reaction Ru(cymene)* → Ru(cyclo[C(C(CH3)2)CHCHC(CH3)CHCH])* + H* on Ru(10-11), cymene: p-cymene | harmonic transition-state theory on r2SCAN+rVV10//rev-vdW-DF2 (remark: the same calculation in rev-vdW-DF2 missed its lab check on barriers) | log10 of the forward rate constant in s⁻¹ (200 °C): 6.0 | log10 of the forward rate constant in s⁻¹ (300 °C): 7.2 | log10 of the forward rate constant in s⁻¹ (400 °C): 8.0 | log10 of the backward rate constant in s⁻¹ (300 °C, per site at unit coverages): -1.5